First-principles data

* 4H-silicon carbide, B dopant on a C site neighboring a Sc dopant on a Si site (B(C)–Sc(Si)), most favourable atomic arrangement for each defect charge: DD-r2SCAN (remark: the pair may not be bound; not checked against measurements) lowest of the three principal elastic dipole components, charge -2, Fermi level pinned to the VBM (positive = lattice dilation) 17.9 eV, intermediate principal value of the elastic dipole tensor (positive = expansive) for charge state -2, Fermi level at the VBM 23.6 eV, most positive principal value of the elastic dipole tensor for charge state -2, Fermi level pinned at the VBM (positive for an expansive defect) 23.6 eV
* 2H-MoTe2 (P63/mmc) with V on 4.17% of the Mo sites (5.4×10²⁰ cm⁻³), bulk layered crystal, periodic array of neutral dopants, at the undoped r2SCAN+rVV10 lattice, no spin-orbit coupling: TASK on r2SCAN+rVV10 geometries (remark: the same calculation in HSE06 missed its lab check; the mass is rough, as the band is strongly mixed; the sampled k-points may miss some valleys) optical m* for p-type carriers 1.42 m_0, ωp (unscreened) 0.724 eV
* transition state in the aqueous cleavage of the Si-O bond of Si(CH3)2(OH)-OSi(OH)3 (a cluster model of a low-k organosilicate) by HF with H3O⁺, 3 further explicit waters, etchant at 1 mol/L, its parts already together, direct path with no adduct; at this point: Si-F forms, Si-O breaks and 3 H transfers: B3LYP-D4/C-PCM magnitude of the unstable-mode frequency 352 cm⁻¹
* SiO2(101) (α-cristobalite, 4.9 single silanols/nm²), band of the C-H stretch of CH bonded to two C and Ru (the higher in wavenumber of 2 such; one mode per cell) at the reacting site after the step Ru(chd)(CO)3 → Ru(chd)(CO)2* + CO (chd = 1,3-cyclohexadiene), 1.6 nm² surface cell: r2SCAN+rVV10 (remark: the product may have lower forms) mean length of the bonds involved in the stretch 1.084 Å, Cartesian IFC between the bonded atoms in the bond direction 32.8 eV/Å²
* deprotonation of [Mg(C6H4O2)(H2O)4] in water to give [Mg(C6H4O2)(OH)(H2O)2]⁻, H2O and H⁺, ligand, in any protonation state: catecholate: ωB97M-V/SMD//B3LYP-D4 with 12 explicit outer waters (remark: this method missed its lab check; the method's mean absolute error on like measurements is 1.6 log units) pKa value at 25 °C 13.5, standard Gibbs free energy of reaction at 25 °C 77.0 kJ/mol
* gallium nitride, Pt interstitial (Pt(i)), charge +3, spin 1/2, about C1 symmetry, nucleus: N with 4 Ga at 1.98 to 2.03 Å and 1 Pt at 2.37 Å, 2.37 Å from the atom with the most spin: HSE06 hybrid DFT (remark: this charge is never the stable one) p-orbital spin population in the atom's PAW sphere 0.109 electrons
* bilayer of GaSe-type In2SSe (Se-In-In-S from the bottom) on GaSe-type In2SSe (S-In-In-Se from the bottom) midway between AbbA BccB and AbbA CaaC stacking, site letters run upward through the stack, cations lowercase and anions uppercase: rev-vdW-DF2 (remark: not checked against measurements; sensitive to the choice of valence shells) relative energy with respect to AbbA BccB stacking 17.64 meV per unit cell, vdW gap d_vdW (atomic plane to atomic plane) 3.172 Å
* second intermediate in the aqueous cleavage of the Ga-O bond of Ga(OH)2(H2O)-OSn(OH)3 (a cluster model of an oxide of In, Ga, Zn or Sn, such as IGZO or ITO) by HF2⁻, 3 further explicit waters, etchant at 1 mol/L, a path on which the metal first binds the new group; at this point: with the bond whole and a new group other than water on the metal: B3LYP-D4/C-PCM Ga-O bond distance (bond to the leaving group) 1.954 Å
* RuCl2(CO)3 adsorbed on Ru(0001) precovered with 7.9 NH per nm², 1.02 nm² cell: rev-vdW-DF2 (remark: the layer rearranges into a higher form than its reference, and a lower one may exist) adsorbate net charge from Bader charge analysis -1.37 e, change in surface work function after adsorption 1.43 eV, top harmonic vibrational frequency of the adsorbed species 1976 cm⁻¹
* gas-phase ligand exchange WOF4 + Al(N(CH3)2)3 → WO(N(CH3)2)F3 + Al(N(CH3)2)2F: collision theory for hard spheres 5 Å across (remark: not checked against measurements; no saddle was found, and the real rate may be far lower; the pair may be trapped as a complex) common logarithm of an upper bound on the second-order rate coefficient in cm³ molecule⁻¹ s⁻¹ at 100 °C in the infinite-pressure limit -9.7, common logarithm of an upper bound on the second-order rate coefficient in cm³ molecule⁻¹ s⁻¹ at 200 °C in the infinite-pressure limit -9.6, common logarithm of an upper bound on the second-order rate coefficient in cm³ molecule⁻¹ s⁻¹ at 300 °C in the infinite-pressure limit -9.6, common logarithm of an upper bound on the second-order rate coefficient in cm³ molecule⁻¹ s⁻¹ at 400 °C in the infinite-pressure limit -9.5
* m-hafnium oxide, Sn dopant on a Hf site neighboring a Li interstitial (Sn(Hf)–Li(i)), charge 0, spin 1/2, about C1 symmetry, nucleus: O with 3 Hf at 2.11 to 2.24 Å and 1 Sn at 2.20 Å, 2.2 Å from the atom with the most spin: HSE06 hybrid DFT (remark: this charge is never the stable one) ¹⁷O HFC principal value Aii (lowest in magnitude) -60.4 MHz, ¹⁷O A-tensor eigenvalue of intermediate magnitude -60.7 MHz, ¹⁷O principal hyperfine coupling constant (largest in magnitude) -84.1 MHz, A_iso^core(¹⁷O) 5.38 MHz
* one adsorbed O atom on an V(110) substrate: RPBE (remark: not checked against measurements; the slab's magnetism may be an artefact) energy of adsorption from the free atom (negative for stable adsorption) -7.710 eV
* gallium arsenide, N interstitial (N(i)), total magnetization (μB): 1 for q = 0, 0 for q = -1: HISS (remark: from an extrapolated curve; such barriers missed their lab check, and real ones can be far lower) classical barrier to electron trapping by the defect in charge state 0, from configuration-coordinate curves 0.07 eV
* gaseous hexachlorodisilane (Si2Cl6), Si atom (bonded to 3 Cl and Si; one of 2 alike), gas phase, single molecule: all-electron r2SCAN ΔSCF on r2SCAN+rVV10 geometries ΔEB(Si 2p3/2) relative to Si bound to 4 H in SiH4(g) 1.94 eV
* Ga-Zn-O in the amorphous phase (Ga:Zn at. ratio 2:1), O atom (bonded to 3 Ga and 1 Zn; 2.62 Å from the defect) (the higher in coupling of 2 such) at an O vacancy holding two H (charge 0; as two H on metals; the missing O was bonded to 2 Ga and 1 Zn; nearest metals Ga at 1.7 Å, Ga at 1.9 Å, Zn at 2.0 Å, Zn at 3.0 Å and Ga at 3.1 Å): LAK on r2SCAN geometries (remark: such values missed their lab check; a learned potential made the glass) ¹⁷O quadrupole coupling C_Q (eQV_zz/h) 3.26 MHz
* polar o-ZrO2 co-doped on the cation sublattice with Al (3.12%) and V (3.12%), fully relaxed, one Zr30AlVO64 SQS, uniform switching through the tetragonal P4_2/nmc structure: HSE06 on r2SCAN+rVV10 geometries calculated energy band gap (at the transition state) 3.67 eV